Simulation summary

## SrLaBr5 (P21/m)
r²SCAN+rVV10 results
enthalpy of formation: -2.27 eV atom⁻¹

## Rh₂FeMg (P4/mmm, No. 123)
r2SCAN results
enthalpy of formation: -0.38 eV atom⁻¹